Mg substituting for Al at the Σ3 (112)[1-10] symmetric tilt grain boundary in CsCl-type RuAl, 1.15 solute atoms per nm² by DFT-PBEsol (remark: not checked against measurements) → segregation energy from the same sort of site in bulk RuAl (negative if bound) (most stable site) -0.31 eV